Within rev-vdW-DF2//r2SCAN+rVV10, the reaction N-H* + HfCl4 → N-HfCl3* + HCl on α-cristobalite SiO2(101) with 4.9 NH2 per nm² (1.63 nm² cell) (remark: r2SCAN+rVV10 missed its lab check on barriers; the slab has a lower form; the surface is metastable, as it has a lower form) is found to have an activation energy from the adsorbed state of 1.14 eV and an energy of the transition state with respect to the separated reactants of -0.29 eV. Within HSE06-D3(BJ)//r2SCAN+rVV10, the reaction GeCl4(g) → GeCl3* + Cl* (dissociative adsorption) at the two atoms of one dimer (bare Si and bare Si) on otherwise H-covered Si(001)-2×1 (2.36 nm² cell) (remark: r2SCAN+rVV10 missed its lab check on barriers) is found to have an activation barrier relative to the adsorbed state of 0.19 eV, an ETS − E(separated reactants) of -0.40 eV, a ΔE‡_rev of 3.13 eV and a max(Ej − Ei) over all states i and later states j of the reaction path of 0.19 eV.